Simulation summary

crystal & symmetry & system & functional & remark & result \\
\hline
NbPt3Al2 & P4/mmm, #123 & - & r2SCAN+SOC & - & density of states within about 0.2 eV of the Fermi level 0.466 states/eV per atom \\
Cr3Al4 & I4/mmm & (100) surface, 7.5 Å film & optB86b-vdW & doubtful & density of states within about 0.2 eV of the Fermi level 0.729 states/eV per atom; spin polarisation near the Fermi level -11.59 %; largest spin moment on one atom 3.108 μB \\
FePd2Ni5 & I4/mmm, #139 & - & PBEsol+SOC & - & density of states within about 0.2 eV of the Fermi level 0.935 states/eV per atom; largest spin moment on one atom 2.820 μB; largest orbital moment on one atom, in size 0.050 μB \\
(110)-oriented CoNi3Cu2 surface & P4mm, #99 & d_slab = 7.0 Å & DFT (PBEsol) & - & density of states within about 0.2 eV of the Fermi level 1.311 states/eV per atom; largest spin moment on one atom 1.887 μB \\
β-molybdenum digermanide & I4/mmm, #139 & - & DFT (r2SCAN) & - & density of states within about 0.2 eV of the Fermi level 0.156 states/eV per atom; mean Fermi velocity 4.218 10⁵ m/s \\
(11-20)-oriented RbPdF6 surface & R-3m, #166 & d_slab = 7.7 Å & DFT (r2SCAN) & - & density of states within about 0.2 eV of the Fermi level 1.537 states/eV per atom \\
(10-10)-oriented Au3Ag3Ga surface & P6_3/m, #176 & d_slab = 13.1 Å & DFT (r2SCAN) & - & density of states within about 0.2 eV of the Fermi level 0.303 states/eV per atom \\
(101)-oriented Sc3Au2Cu surface & P4/mmm, #123 & d_slab = 6.3 Å & DFT (PBEsol) & - & density of states within about 0.2 eV of the Fermi level 0.952 states/eV per atom \\